First-principles data

Crystal	Space group	System	Method	Remark	Result
Cd₂AgZn	P4mm	same cell size and shape as Au₂AgZn	LDA	doubtful	mean carrier speed at the Fermi energy 13.35 10⁵ m/s
MgSc2Au	Fm-3m	-	HSE06	without LO-TO splitting	top zone-centre optical mode 278 cm^-1
Sc₂AlN₃	Immm	uniaxially strained by -0.5% along [001]	HSE06	-	longest N bond length in the first coordination shell 2.240 angstrom; average Poisson strain 0.099 %
Fe₂Al	I4/mcm	-	r2SCAN	-	electronic DOS in a window of about ±0.2 eV centered on the Fermi energy 0.404 states/eV per atom; DOS spin polarization near EF -48.04 %; maximum local spin moment 2.703 μB
Pb₃Si₂Ge	Cm	-	SCAN	-	electronic DOS in a window of about ±0.4 eV centered on the Fermi energy 0.108 states/eV per atom
BaCu₂SiSe₂Te₂	C2	-	HSE06	-	mean bond length between the Cu site and its 5 nearest neighbours 2.598 angstrom
Hf₃TiO₈	Immm	-	r2SCAN	-	V/N 12.0 A^3/atom
Cd₄Se₃Te	R3̄m	-	HSE06	-	electronic DOS in a window of about ±0.2 eV centered on the Fermi energy 0.106 states/eV per atom